First-principles data

Compound	Symmetry	Case	Theory	Result
GdCa4Se5	#87	temperature: 300	Boltzmann equation in r2SCAN	mean relative phonon linewidth at 300 K (r2SCAN) 0.7 %
SnNi4 (103) surface	#74	-	r²SCAN	work function φ 4.4 eV